Compound & Space group & Theory & Remark & Energy of mixing from BaSnO3 and BaPbO3 in the Pm-3m structure [meV/atom] \\
\hline
Ba2SnPbO6 & Fm-3m & rev-vdW-DF2 & doubtful: the cell and its end members may not have kept one structure & 1.811 \\